DFT results

CHGNet 0.3.0 (machine-learned potential) predicts that stannite Cu2ZnGeS4 (I-42m) has a lowest ω_opt(Γ) (< 0 if imaginary) of 60.30 cm⁻¹. r2SCAN meta-GGA predicts that Zn3Cd3S2Se4 (P3m1) has an average electron effective mass of 0.13 mₑ. HSE06 hybrid DFT gives V4CN3 (Cmm2) (remark: doubtful: it includes the strain energy of another functional's geometry) a ΔE_f of -1.02 eV per atom. DFT (PBEsol) gives GaIrTiZn (F-43m) a directionally averaged hole effective mass (harmonic mean) of 0.493 mₑ. PBE0-1/3 gives In5P3AsSb (Cm) (biaxially strained by +2.25% in the (001) plane) a calculated band gap of 1.47 eV. HSE06 hybrid DFT predicts that AlIr2Sn2 (P-3m1) has a lowest ω_opt(Γ) (< 0 if imaginary) of 87.55 cm⁻¹. r2SCAN+SOC gives TiZrCrRu (P4mm) a magnetic moment per atom of 0.42 μB/atom. SCAN+rVV10 gives CsZnSbBr4Cl2 (C2) a ΔE_f of -1.28 eV per atom. PET-OMat-S (machine-learned potential) gives Cu2AgIr (P4/mmm) (under an applied pressure of 5 GPa) a volume of 13.6 Å3/atom. DFT-LDA predicts that Hf3VC4 (Pm-3m) has a ΔE_f of -0.82 eV per atom. HSE06 hybrid DFT predicts that GaAl2PBi2 (P3m1) has a calculated band gap of 0.00 eV. HSE06 hybrid DFT gives SnAgNaMgS4 (I-4) (uniaxially strained by +1.6% along [001]) a calculated band gap of 2.60 eV.